At the GGA-PBEsol level, zinc-blende GaN (space group F-43m) shows an energy relative to the wurtzite structure of 5.84 meV/atom.